Simulation summary

crystal & symmetry & method & ΔH$_{f}$ [eV atom⁻¹] & measured \\
\hline
orthorhombic dialuminium titanium pentaoxide & No. 58 & HSE & -3.09 & Al2TiO5 (Cmcm): formation enthalpy -2625.5 kJ/mol, or -3.4014 eV/atom (298 K) \\